Simulation summary

Si$_{36}$F$_8$O$_{68}$ model of FSG (SiOF) containing 7 atom % F, reaction Si-F + H2O → Si-OH + HF of one molecule with one Si-F bond, at one 1.59 Å bond picked for a low transition state, with the attacked Si bonded to 1 F and 3 O, and the leaving F to 1 Si, with the molecule beside it, before it reacts; r2SCAN+rVV10 (remark: the glass is a bond-switching model); r(Si_attacked–F_leaving): 1.59 Å; Si–O distance (attacked atom to the molecule's O): 3.63 Å; distance between the attacking molecule's oxygen and the transferring hydrogen: 0.97 Å; separation between the departing fluorine and the hydrogen being transferred: 2.69 Å